DFT results

wurtzite GaN with Mg on 25% of the cation sites and Ti on 25% of the cation sites, stress-free, one quasi-random Ga24Mg12Ti12N48 cell by DFT (LDA) (remark: not checked against measurements) → static dielectric constant perpendicular to c at fixed strain 11.44, ε_∥(0) for E ∥ c at fixed strain 13.32